At the MACE-MPA-0 (machine-learned potential) level, the (1 0 0) surface of InCu₃O₂ in P2 (t_film = 4.6 Å) shows a surface energy of 0.50 J/m².

According to PET-OMat-S (machine-learned potential), the (1 0 0) surface of Sc₅InN₆ in C2/m (t_film = 9.5 Å) has a surface energy of 2.49 J/m².

At the PET-OMat-S (machine-learned potential) level, the (0 1 0) surface of RbTlTe in Pnma (t_film = 7.7 Å) shows a surface energy of 0.15 J/m².

According to PET-OMat-S (machine-learned potential), the (1 1 0) surface of B2 CoFe (t_film = 8.0 Å) has a surface energy of 2.32 J/m².

At the MACE-MPA-0 (machine-learned potential) level, the (1 0 0) surface of MgTiO₃ (magnesium titanate) in C2/m (t_film = 6.3 Å) shows a surface energy of 0.19 J/m².

At the PW91 level, the (1 0 0) surface of Li₂FeNiO₄ in I-4m2 (t_film = 3.9 Å) (remark: doubtful: it includes the strain energy of another functional's geometry) shows a surface energy of 0.51 J/m².

At the DFT (PBEsol) level, the (0 0 1) surface of rock-salt niobium monocarbide in Fm-3m (t_film = 6.7 Å) shows a surface energy of 1.71 J/m². In experiments on NbC (Fm-3m), the mean surface energy is 2.35 J/m².

At the DFT (PBEsol) level, the (1 0 0) surface of BaClBr in P4/nmm (t_film = 9.9 Å) (remark: doubtful: it includes the strain energy of another functional's geometry) shows a surface energy of 0.28 J/m².

At the PET-OMat-S (machine-learned potential) level, the (11-20) surface of GaAlN₂ in P3m1 (t_film = 6.3 Å) shows a surface energy of 1.93 J/m².

According to EAM (force field), the (0 1 0) surface of MoFe in Cmme (t_film = 4.2 Å) has a surface energy of 1.77 J/m².

At the DFT (PBEsol) level, the (100) surface of SnSi2CGe2 in Imm2 (5.4 Å film) shows a surface energy of 0.75 J/m².

According to DFT (r2SCAN), the (010) surface of In3PAsSb in Imm2 (8.9 Å film) has a surface energy of 0.51 J/m².

According to DFT (r2SCAN), the (100) surface of PtPdGe2 in Pmn21 (7.4 Å film) (remark: doubtful: it includes the strain energy of another functional's geometry) has a surface energy of 1.26 J/m².

According to DFT (r2SCAN), the (1 1 1) surface of cubic barium chloride (t_film = 4.2 Å) has a surface energy of 0.23 J/m².

At the SevenNet-l3i5+D3(BJ) (machine-learned potential) level, the (0001) surface of β-silicon nitride (t_film = 5.8 Å) shows a surface energy of 3.00 J/m². Experiment gives Si3N4 (phase not stated) a mean surface energy of 1.8 J/m² (clean powder).

According to PET-OMAD-S (machine-learned potential), the (0 1 0) surface of Ta₃WMo₂ in Amm2 (t_film = 8.0 Å) has a surface energy of 3.41 J/m².

According to DFT (LDA), the (001) surface of MnP in Pnma (5.8 Å film) has a surface energy of 2.61 J/m².

At the SevenNet-0 (machine-learned potential) level, the (0 1 0) surface of Mg₅ZnO₆ in Cmmm (t_film = 19.0 Å) shows a surface energy of 0.83 J/m².

According to DFT (PBEsol), the (1 1 0) surface of Ru₂GaAl in P4/mmm (t_film = 4.2 Å) has a surface energy of 2.38 J/m².

At the PET-OMAD-S (machine-learned potential) level, the (1 1 0) surface of niningerite (magnesium sulfide) (t_film = 9.2 Å) shows a surface energy of 1.01 J/m².

At the DFT (r2SCAN) level, the (1 1 0) surface of HfBiZn in P4/mmm (t_film = 6.8 Å) (remark: doubtful: it includes the strain energy of another functional's geometry) shows a surface energy of 0.59 J/m².

At the DFT (PBE) level, the (001) surface of rock-salt ZrC in Fm-3m (18.7 Å film) (remark: doubtful: it includes the strain energy of another functional's geometry) shows a surface energy of 1.54 J/m². Experimentally, ZrC (Fm-3m) has a mean surface energy of 0.9 J/m².

At the DFT (PBEsol) level, the (0 1 0) surface of HfTi₃N₄ in C2/m (t_film = 6.1 Å) shows a surface energy of 3.03 J/m².

At the r2SCAN+rVV10 level, the (1 0 0) surface of Co₂NiSi₆ in I4/mmm (t_film = 3.8 Å) (remark: doubtful: it includes the strain energy of another functional's geometry) shows a surface energy of 1.95 J/m².

At the DFT (LDA) level, the (11-20) surface of InAl2BP4 in P3m1 (5.6 Å film) (remark: doubtful: it includes the strain energy of another functional's geometry) shows a surface energy of 0.74 J/m².

At the DFT (PBEsol) level, the (1 0 0) surface of NiPdSi₂ in Pmn2₁ (t_film = 10.2 Å) shows a surface energy of 1.79 J/m².

At the PET-OMat-S (machine-learned potential) level, the (0 1 0) surface of Y₂Sc₃N₅ in Immm (t_film = 9.3 Å) shows a surface energy of 1.01 J/m².

According to PET-OMat-S (machine-learned potential), the (1 1 0) surface of TaNbC₂ in P4/mmm (t_film = 4.4 Å) has a surface energy of 1.40 J/m².

At the rigid-ion Morse (force field) level, the (0 1 0) surface of brookite (titanium dioxide) (t_film = 4.6 Å) shows a surface energy of 1.72 J/m². In experiments on TiO2 (brookite, Pbca), the mean surface energy is 1 J/m² (calorimetry).

At the r2SCAN+rVV10 level, the (1 1 0) surface of CrB₄ (chromium tetraboride) in Immm (t_film = 7.2 Å) (remark: doubtful) shows a surface energy of 2.79 J/m².

At the DFT (PBEsol) level, the (1 1 0) surface of MnZn in Pm-3m (t_film = 10.4 Å) shows a surface energy of 1.92 J/m².

At the MACE-MPA-0 (machine-learned potential) level, the (100) surface of TaNiSi2 in Pmn21 (8.2 Å film) shows a surface energy of 1.53 J/m².